r²SCAN+rVV10 predicts that Ta2Te4Yb (space group Pmm2, #25) has an energy of formation of -0.62 eV/atom. r²SCAN predicts that Na2CdS2 (space group Iba2) has an energy of formation of -1.08 eV/atom.